Cd2SiS4 (I-4) was studied in r2SCAN+rVV10, where its total magnetic moment per atom equals 0.00 μB/atom. Ac3SiO2N3 (P-1) (no spin) was studied in r2SCAN+rVV10, where its atomic volume equals 15.7 Å^3/atom.